First-principles data

Within PBEsol, a (010) slab of In2AlAs2Sb [Imm2, no. 44] (8.6 Å thick film) is found to have an EA of 4.03 eV.
Within LDA, a (001) slab of α-strontium disilicide (9.7 Å thick film) is found to have a work function φ of 3.73 eV.